Relaxed structures from a DFT study of interstitial H at the perfect screw dislocation in ZnTe (F-43m)

They can include metastable forms and reference structures, such as a clean host or a free molecule. Learned potentials proposed many of the starting structures, and made any amorphous part.

The defect in the dipole's cell (HTe288Zn288, charge +3), relaxed in r2SCAN:
577
Lattice="22.9788 -21.1906 2.1604 22.2197 21.1906 -2.162 0 0 17.2967" pbc="T T T"
Zn 32.445 11.071 -0.989
Te 14.891 10.069 -0.893
Zn 29.909 7.607 -0.777
Te 29.926 10.239 -0.788
Zn 17.399 10.923 -0.724
Te 17.408 13.564 -0.741
Zn 27.395 14.606 -0.671
Te 19.93 6.568 -0.58
Te 27.43 6.687 -0.59
Te 22.412 10.136 -0.62
Zn 24.902 11.053 -0.639
Te 24.901 13.701 -0.593
Zn 19.887 14.497 -0.6
Zn 22.415 7.489 -0.543
Te 19.875 17.146 -0.46
Zn 19.953 3.922 -0.387
Zn 22.349 18.074 -0.405
Te 22.26 20.719 -0.109
Zn 36.411 0.318 -0.031
Zn 17.655 0.371 0.046
Zn 25.076 0.474 0.014
Te 15.212 -0.556 0.141
Te 30.008 -0.414 0.102
Zn 22.72 -3.111 0.334
Te 6.1 3.158 0.345
Te 27.76 -3.937 0.441
Zn 30.268 -3.082 0.547
Zn 38.76 3.86 0.533
Zn 15.234 -3.173 0.564
Zn 8.548 4.1 0.646
Te 36.277 2.924 0.81
Te 8.589 6.722 0.766
Te 32.827 -7.5 0.85
Zn 12.75 -6.669 0.977
Te 12.747 -4.037 0.972
Zn 33.731 7.495 1.038
Te 11.113 10.133 1.014
Zn 35.344 -6.682 1.137
Te 35.362 -4.048 1.121
Zn 11.121 7.484 1.123
Te 33.718 10.144 1.12
Zn 13.63 10.957 1.239
Te 10.226 -7.474 1.265
Zn 37.894 -3.247 1.437
Te 13.683 2.943 1.404
Zn 31.131 4.127 1.437
Te 16.161 6.522 1.433
Te 31.189 6.74 1.354
Zn 28.661 11.107 1.394
Zn 16.15 14.407 1.411
Zn 7.665 -3.076 1.547
Te 18.656 10.073 1.463
Te 26.168 10.197 1.516
Zn 21.146 10.988 1.538
Te 28.669 13.751 1.465
Zn 16.168 3.861 1.629
Te 23.682 6.629 1.631
Zn 18.655 7.423 1.56
Zn 26.163 7.554 1.572
Te 21.145 13.638 1.564
Zn 23.634 14.555 1.583
Te 5.153 -3.933 1.657
Te 28.693 3.163 1.749
Te 23.609 17.206 1.738
Te 21.234 3.053 1.811
Zn 23.702 3.987 1.813
Te 37.865 -0.693 1.876
Te 7.418 -0.409 1.971
Zn 40.254 0.322 2.02
Zn 2.49 0.475 2.068
Te 18.914 -0.514 2.232
Te 26.318 -0.429 2.217
Zn 13.815 0.317 2.198
Zn 21.368 0.419 2.173
Zn 28.741 0.551 2.197
Te 21.608 -18.137 2.477
Zn 24.081 -17.202 2.457
Te 23.988 -3.983 2.521
Zn 18.974 -3.157 2.537
Zn 9.676 0.699 2.452
Zn 4.833 4.044 2.521
Te 24.06 -14.558 2.642
Zn 26.471 -3.073 2.56
Te 40.046 2.952 2.629
Zn 19.032 -13.756 2.723
Zn 26.546 -13.641 2.7
Zn 21.525 -10.193 2.732
Te 21.525 -7.542 2.701
Zn 24.013 -6.634 2.682
Te 16.5 -4.066 2.715
Te 19.034 -11.104 2.813
Te 26.552 -10.993 2.756
Te 29.06 -7.443 2.804
Zn 16.509 -6.708 2.837
Te 31.603 -3.905 2.775
Te 9.861 3.256 2.839
Te 16.54 -14.669 2.866
Zn 29.047 -10.094 2.883
Zn 14.013 -10.212 3.046
Zn 31.573 -6.573 2.961
Te 14.011 -7.57 3.102
Zn 35.001 3.892 3.075
Te 34.988 6.555 3.148
Zn 11.501 -3.097 3.166
Zn 34.13 -3.059 3.242
Te 34.409 -0.447 3.183
Te 36.61 -7.591 3.326
Te 12.39 6.573 3.339
Zn 32.448 11.061 3.315
Te 11.646 -0.503 3.417
Te 14.892 10.071 3.434
Zn 8.962 -6.567 3.469
Zn 12.43 3.921 3.456
Zn 29.912 7.602 3.534
Te 29.928 10.234 3.529
Te 39.146 -4.155 3.626
Te 8.972 -3.911 3.637
Te 32.424 3.237 3.561
Zn 14.903 7.421 3.559
Zn 17.395 10.94 3.611
Te 17.397 13.586 3.606
Te 19.931 6.568 3.746
Te 27.431 6.686 3.731
Te 22.413 10.135 3.706
Zn 24.903 11.052 3.686
Te 24.901 13.7 3.732
Zn 19.885 14.496 3.728
Zn 27.395 14.605 3.654
Zn 32.247 0.665 3.827
Zn 22.415 7.488 3.783
Zn 41.593 -3.18 3.876
Zn 3.874 -3.07 3.859
Te 17.479 2.996 3.853
Zn 19.954 3.922 3.94
Zn 27.424 4.052 3.895
Te 19.868 17.146 3.871
Zn 22.345 18.075 3.923
Te 24.968 3.106 3.997
H 37.994 -0.601 4.14
Te 41.537 -0.529 4.177
Te 3.733 -0.425 4.195
Zn 43.987 0.418 4.239
Zn 6.167 0.545 4.189
Te 22.244 20.719 4.218
Zn 25.07 0.474 4.343
Te 22.62 -0.47 4.366
Te 30.006 -0.421 4.407
Zn 17.655 0.371 4.372
Te 15.212 -0.557 4.465
Te 25.347 -18.083 4.594
Zn 20.304 -17.28 4.678
Te 20.24 -4.03 4.711
Zn 22.717 -3.113 4.66
Te 6.101 3.159 4.668
Zn 22.785 -13.704 4.816
Te 27.759 -3.942 4.761
Zn 30.263 -3.084 4.847
Te 20.297 -14.629 4.862
Te 27.808 -14.508 4.864
Te 22.789 -11.054 4.889
Zn 25.28 -10.143 4.909
Te 25.283 -7.492 4.858
Zn 20.259 -6.68 4.861
Zn 27.778 -6.597 4.938
Zn 15.233 -3.174 4.887
Zn 38.755 3.834 4.862
Zn 17.77 -10.233 4.992
Te 17.772 -7.584 4.987
Zn 8.55 4.103 4.97
Zn 15.277 -13.766 5.062
Zn 30.294 -13.61 5.063
Te 30.306 -10.971 5.069
Te 8.591 6.724 5.09
Te 15.271 -11.117 5.175
Te 32.822 -7.502 5.172
Zn 32.824 -10.156 5.294
Zn 12.75 -6.672 5.297
Te 12.747 -4.039 5.295
Te 36.173 3.032 5.265
Zn 33.723 7.512 5.345
Te 11.116 10.139 5.338
Te 35.36 -4.073 5.422
Zn 35.534 0.454 5.367
Zn 11.123 7.488 5.447
Te 33.714 10.157 5.435
Zn 35.344 -6.716 5.457
Te 10.226 -7.482 5.581
Zn 13.633 10.962 5.565
Te 13.684 2.943 5.728
Zn 31.123 4.125 5.736
Te 31.19 6.737 5.668
Zn 28.666 11.103 5.715
Zn 37.882 -3.344 5.767
Te 16.161 6.523 5.759
Te 18.657 10.075 5.788
Te 26.172 10.194 5.839
Te 28.672 13.747 5.786
Zn 16.133 14.471 5.751
Zn 7.665 -3.076 5.87
Te 37.915 -0.687 5.885
Zn 18.655 7.425 5.884
Zn 26.168 7.552 5.895
Zn 21.147 10.99 5.864
Te 21.147 13.64 5.889
Zn 23.635 14.556 5.907
Te 5.154 -3.934 5.981
Zn 16.169 3.862 5.953
Te 23.686 6.628 5.956
Te 21.238 3.052 6.136
Te 28.692 3.161 6.07
Zn 23.707 3.986 6.139
Te 23.609 17.206 6.062
Te 7.418 -0.41 6.295
Zn 40.322 0.391 6.378
Zn 2.48 0.474 6.394
Te 26.33 -0.429 6.54
Zn 13.815 0.318 6.521
Zn 21.37 0.419 6.501
Zn 28.754 0.55 6.515
Te 18.916 -0.513 6.558
Te 21.601 -18.142 6.798
Zn 24.077 -17.204 6.779
Te 23.992 -3.983 6.845
Zn 9.676 0.699 6.776
Zn 4.834 4.045 6.844
Zn 18.975 -3.157 6.862
Zn 26.476 -3.073 6.883
Te 24.056 -14.56 6.965
Zn 19.017 -13.769 7.045
Zn 26.543 -13.642 7.024
Te 21.524 -7.545 7.024
Zn 24.013 -6.635 7.005
Te 16.5 -4.065 7.039
Te 40.042 2.978 6.967
Te 19.028 -11.114 7.137
Te 26.55 -10.995 7.079
Zn 21.52 -10.199 7.055
Te 29.059 -7.444 7.129
Te 31.592 -3.911 7.097
Te 16.517 -14.688 7.191
Zn 29.047 -10.096 7.208
Zn 16.509 -6.707 7.159
Te 9.862 3.257 7.163
Zn 31.574 -6.584 7.29
Zn 14.013 -10.21 7.365
Te 14.011 -7.567 7.424
Zn 34.968 4.049 7.444
Zn 34.131 -3.178 7.547
Zn 11.501 -3.097 7.487
Te 34.968 6.669 7.501
Te 34.364 -0.489 7.571
Zn 32.448 11.066 7.638
Te 36.611 -7.581 7.655
Te 11.646 -0.503 7.739
Te 12.391 6.576 7.663
Zn 8.964 -6.571 7.786
Zn 12.431 3.923 7.78
Te 14.893 10.075 7.759
Te 32.416 3.305 7.896
Zn 14.903 7.424 7.883
Zn 29.918 7.598 7.859
Te 29.931 10.231 7.853
Zn 17.393 10.952 7.929
Te 17.394 13.601 7.921
Te 39.098 -4.068 8.008
Te 8.974 -3.915 7.958
Te 22.417 10.135 8.028
Zn 24.906 11.051 8.009
Zn 27.399 14.603 7.976
Zn 32.211 0.763 8.124
Te 19.933 6.567 8.068
Te 27.437 6.684 8.055
Zn 22.418 7.488 8.106
Te 24.905 13.699 8.054
Zn 19.885 14.504 8.051
Zn 41.586 -3.176 8.199
Zn 3.874 -3.07 8.182
Te 17.48 2.997 8.177
Zn 27.434 4.05 8.225
Te 19.863 17.153 8.193
Zn 22.343 18.078 8.245
Te 24.977 3.106 8.323
Zn 19.956 3.921 8.263
Te 41.506 -0.529 8.523
Te 3.73 -0.425 8.517
Zn 6.165 0.545 8.512
Te 22.24 20.721 8.539
Zn 43.968 0.418 8.567
Te 22.631 -0.467 8.691
Te 30.031 -0.416 8.729
Zn 17.655 0.372 8.696
Zn 25.084 0.474 8.671
Te 15.212 -0.555 8.789
Te 25.348 -18.083 8.914
Zn 20.316 -17.27 8.999
Te 20.245 -4.026 9.034
Zn 22.723 -3.11 8.984
Te 6.101 3.159 8.992
Zn 22.786 -13.702 9.139
Te 27.767 -3.934 9.086
Te 20.294 -14.623 9.185
Te 27.809 -14.507 9.186
Te 22.789 -11.052 9.212
Zn 25.282 -10.14 9.233
Te 25.286 -7.488 9.181
Zn 20.264 -6.675 9.184
Zn 15.234 -3.172 9.211
Zn 30.278 -3.091 9.191
Zn 38.744 3.861 9.214
Zn 17.777 -10.223 9.314
Te 17.776 -7.576 9.309
Zn 27.781 -6.592 9.263
Zn 8.549 4.103 9.293
Zn 15.283 -13.742 9.392
Zn 30.296 -13.607 9.387
Te 30.31 -10.966 9.394
Te 8.591 6.725 9.413
Te 15.277 -11.096 9.499
Te 32.83 -7.491 9.501
Zn 32.829 -10.148 9.619
Zn 12.751 -6.669 9.62
Te 12.748 -4.037 9.618
Zn 35.676 0.5 9.627
Te 36.166 3.098 9.565
Zn 33.709 7.559 9.71
Te 11.116 10.141 9.662
Zn 35.354 -6.697 9.786
Te 35.368 -4.045 9.757
Zn 11.123 7.49 9.77
Te 33.71 10.194 9.775
Te 10.227 -7.478 9.903
Zn 13.632 10.969 9.889
Te 31.187 6.75 10.007
Zn 28.668 11.102 10.04
Te 13.684 2.944 10.052
Zn 31.125 4.137 10.112
Te 16.161 6.524 10.082
Te 18.659 10.074 10.102
Te 28.673 13.747 10.11
Zn 16.136 14.474 10.071
Zn 37.85 -3.159 10.17
Zn 7.668 -3.078 10.192
Zn 18.656 7.424 10.204
Zn 26.17 7.552 10.22
Te 26.174 10.194 10.163
Zn 21.149 10.99 10.185
Te 21.15 13.64 10.208
Zn 23.638 14.556 10.228
Te 5.157 -3.936 10.303
Zn 16.168 3.862 10.277
Te 23.688 6.628 10.279
Te 28.699 3.162 10.404
Te 23.613 17.206 10.38
Te 21.241 3.053 10.459
Zn 23.71 3.987 10.463
Te 37.861 -0.541 10.636
Te 7.42 -0.41 10.615
Zn 40.299 0.422 10.717
Zn 2.476 0.475 10.715
Zn 13.815 0.319 10.845
Zn 21.373 0.42 10.823
Te 18.918 -0.511 10.881
Te 26.35 -0.423 10.865
Zn 28.783 0.551 10.855
Te 21.607 -18.139 11.117
Zn 24.083 -17.203 11.099
Zn 9.677 0.7 11.097
Te 23.997 -3.978 11.168
Zn 18.977 -3.154 11.185
Zn 26.481 -3.068 11.209
Zn 4.834 4.044 11.168
Te 24.059 -14.559 11.287
Zn 26.545 -13.641 11.347
Te 21.528 -7.539 11.348
Zn 24.017 -6.63 11.33
Te 40.08 3.017 11.285
Zn 19.026 -13.757 11.372
Te 26.552 -10.993 11.403
Zn 21.525 -10.192 11.379
Te 16.502 -4.06 11.363
Te 31.591 -3.91 11.432
Te 16.523 -14.664 11.517
Te 19.033 -11.103 11.46
Zn 29.048 -10.094 11.532
Te 29.059 -7.442 11.453
Zn 16.513 -6.701 11.483
Te 9.861 3.257 11.486
Zn 31.573 -6.583 11.621
Zn 14.017 -10.197 11.693
Te 14.014 -7.556 11.749
Zn 11.502 -3.096 11.812
Te 34.331 -0.476 11.813
Zn 35.012 4.067 11.795
Te 34.979 6.683 11.834
Zn 34.125 -3.144 11.879
Te 36.611 -7.573 11.982
Te 12.39 6.575 11.986
Zn 32.444 11.079 11.98
Zn 8.965 -6.57 12.112
Te 11.646 -0.502 12.064
Zn 12.43 3.922 12.103
Te 14.891 10.074 12.082
Zn 14.902 7.424 12.206
Zn 29.914 7.604 12.196
Te 29.929 10.237 12.183
Zn 17.397 10.936 12.246
Te 17.405 13.58 12.229
Te 39.108 -4.072 12.328
Te 8.974 -3.913 12.282
Te 32.448 3.325 12.253
Zn 24.906 11.052 12.332
Zn 27.399 14.604 12.3
Te 19.933 6.567 12.389
Te 27.434 6.686 12.382
Zn 22.417 7.489 12.429
Te 22.416 10.136 12.351
Te 24.904 13.7 12.377
Zn 19.888 14.502 12.37
Zn 41.585 -3.159 12.527
Zn 3.878 -3.069 12.503
Te 17.48 2.997 12.499
Te 19.877 17.151 12.507
Zn 32.261 0.786 12.563
Te 24.976 3.108 12.648
Zn 19.955 3.921 12.585
Zn 27.433 4.052 12.556
Zn 22.352 18.078 12.565
Te 41.52 -0.516 12.846
Te 3.734 -0.424 12.835
Zn 6.169 0.545 12.832
Zn 43.974 0.424 12.896
Te 22.26 20.722 12.857
Te 22.632 -0.465 13.012
Zn 36.593 0.343 12.97
Zn 17.655 0.372 13.019
Zn 25.086 0.475 12.99
Te 15.212 -0.554 13.113
Te 30.053 -0.404 13.07
Te 25.347 -18.082 13.238
Zn 20.344 -17.248 13.319
Zn 22.724 -3.108 13.307
Te 6.1 3.158 13.316
Te 20.246 -4.023 13.357
Te 27.769 -3.929 13.412
Te 20.31 -14.605 13.508
Te 27.809 -14.508 13.51
Zn 22.799 -13.691 13.462
Te 22.796 -11.043 13.537
Te 25.289 -7.483 13.506
Zn 20.267 -6.671 13.508
Zn 15.234 -3.171 13.535
Zn 30.28 -3.084 13.53
Zn 38.764 3.892 13.523
Zn 17.782 -10.216 13.64
Zn 25.287 -10.134 13.557
Te 17.779 -7.57 13.634
Zn 27.783 -6.586 13.588
Zn 8.548 4.102 13.618
Zn 15.291 -13.727 13.725
Zn 30.296 -13.607 13.711
Te 30.309 -10.968 13.718
Te 8.589 6.723 13.737
Te 15.281 -11.084 13.824
Te 32.83 -7.493 13.826
Te 36.287 2.96 13.767
Zn 32.828 -10.148 13.944
Zn 12.752 -6.666 13.947
Te 12.748 -4.034 13.944
Zn 33.713 7.55 14.045
Te 11.114 10.137 13.986
Zn 35.35 -6.675 14.109
Te 35.351 -4.033 14.094
Zn 11.121 7.486 14.095
Te 33.712 10.186 14.106
Te 10.226 -7.468 14.235
Zn 13.628 10.967 14.212
Te 31.186 6.751 14.339
Te 13.683 2.943 14.375
Te 16.161 6.522 14.404
Te 18.659 10.068 14.425
Zn 28.664 11.107 14.367
Te 28.67 13.751 14.437
Zn 16.145 14.423 14.381
Zn 37.855 -3.19 14.487
Zn 7.667 -3.077 14.517
Zn 31.131 4.137 14.454
Zn 18.656 7.42 14.528
Zn 26.166 7.554 14.545
Te 26.171 10.197 14.488
Zn 21.147 10.99 14.508
Te 21.149 13.64 14.531
Te 5.156 -3.934 14.627
Zn 16.168 3.861 14.6
Te 23.685 6.629 14.603
Zn 23.637 14.556 14.553
Te 28.699 3.164 14.731
Te 23.613 17.206 14.706
Te 21.237 3.054 14.783
Zn 23.705 3.987 14.785
Te 7.419 -0.41 14.94
Te 37.854 -0.59 15.02
Zn 2.491 0.477 15.035
Zn 21.371 0.42 15.144
Zn 40.283 0.371 15.05
Te 18.916 -0.511 15.204
Te 26.34 -0.424 15.187
Zn 13.814 0.318 15.17
Zn 28.771 0.551 15.176
Te 21.613 -18.134 15.444
Zn 24.086 -17.201 15.426
Zn 9.676 0.698 15.421
Te 23.995 -3.977 15.493
Zn 18.977 -3.154 15.509
Zn 26.479 -3.068 15.534
Zn 4.834 4.045 15.493
Te 24.061 -14.557 15.612
Te 40.079 2.993 15.6
Zn 19.043 -13.743 15.698
Zn 26.547 -13.641 15.671
Te 26.55 -10.995 15.727
Zn 21.531 -10.186 15.705
Te 21.53 -7.535 15.672
Zn 24.018 -6.628 15.654
Te 16.502 -4.061 15.687
Te 16.547 -14.644 15.841
Te 19.04 -11.093 15.785
Te 29.053 -7.449 15.777
Zn 16.513 -6.702 15.809
Te 31.582 -3.924 15.759
Te 9.86 3.255 15.811
Zn 29.045 -10.098 15.856
Zn 31.564 -6.586 15.942
Zn 14.017 -10.199 16.022
Te 34.248 -0.505 16.039
Te 14.014 -7.558 16.075
Zn 11.501 -3.096 16.138
Zn 35.046 3.932 16.052
Te 34.995 6.584 16.122
Zn 34.105 -3.105 16.24
Te 36.606 -7.579 16.302
Te 12.389 6.572 16.311
Zn 8.963 -6.567 16.443
Te 11.646 -0.502 16.389
Zn 12.429 3.92 16.428
Zn 14.901 7.42 16.529
Te 39.144 -4.139 16.611
Te 8.973 -3.911 16.61
Te 32.457 3.27 16.564
Zn 41.597 -3.171 16.842
Zn 3.877 -3.069 16.829
Te 17.478 2.996 16.824
Zn 32.249 0.718 16.912
Zn 27.424 4.052 16.876
Te 24.968 3.107 16.97
Te 41.565 -0.531 17.156
Te 3.735 -0.424 17.163
Zn 44.002 0.424 17.212
Zn 6.169 0.545 17.159
Te 22.624 -0.467 17.335
Te 25.348 -18.081 17.565
Zn 20.333 -17.261 17.647
Te 20.242 -4.027 17.682
Te 20.31 -14.613 17.834
Te 27.808 -14.508 17.835
Zn 22.797 -13.695 17.788
Te 25.285 -7.487 17.831
Zn 20.263 -6.676 17.833
Te 22.794 -11.046 17.862
Zn 25.285 -10.138 17.882
Zn 27.779 -6.591 17.912
Zn 15.287 -13.749 18.043
Zn 30.295 -13.609 18.036
Te 30.307 -10.97 18.042
Zn 17.776 -10.225 17.965
Te 17.775 -7.577 17.959
Te 15.276 -11.102 18.149
Zn 32.825 -10.152 18.268
